Calculated properties

## calcium lead fluoride Ca3PbF8 (space group Cmmm), +3% biaxial strain in the (001) plane
PBE results
lattice constant a: 8.211 Å
lattice constant b: 11.67 Å
lattice constant c: 3.862 Å
density: 4.303 g/cm³
mean distance to the nearest neighbour: 2.413 Å
shortest distance from Pb to its first shell of neighbours: 2.537 Å